Simulation summary

- freestanding (100)-oriented antipolar Pbca HfO2 thin film with a thickness of 6 cation layers, indexed on a 10.0 × 5.2 × 5.0 Å cell, with 1 × (O replaced by NH) on each face per 26 Å² cell: one-shot HSE06 on r2SCAN+rVV10 orbitals and geometries (remark: not checked against measurements; the bare film is only metastable) reaction energy relative to the bare film per O replaced by NH, with NH3 consumed and H2O released (negative if favorable) 1.033 eV
- hydroxylated α-Al2O3(0001) surface with 15.3 bridging OH groups per nm², C atom (in C2CoO2; bonded to O and Co; one of 2 alike) of the adsorbed product of the step O-H* + CoCp(CO)2 → O-Co(CO)2* + CpH, coverage 0.73 per nm²: r2SCAN ΔSCF on r2SCAN+rVV10 geometries (remark: not checked against measurements; the product may have lower forms) initial-state part of the C 1s shift (relative to C bonded to O and Co in gaseous CoCp(CO)2) -0.71 eV
- H2 adsorbed on Al/Ir-terminated IrAl(110) precovered with 2.9 N(CH3)2 per nm², 1.02 nm² cell: rev-vdW-DF2 Bader charge on the adsorbate (net) -0.02 e, change in work function due to adsorption 0.01 eV, highest unscaled harmonic adsorbate frequency ω_max 4240 cm-1
- alpha-gallium nitride, Sc_Ga–V_N, charge -1, spin 1, about Cs symmetry, nucleus: Ga with 4 N at 1.94 to 1.95 Å, 5.08 Å from the atom with the most spin: PBEsol on HSE06 geometries (remark: the ground state is unsure; the sign means little, as η is near 1) ⁶⁹Ga quadrupolar coupling constant CQ -1.80 MHz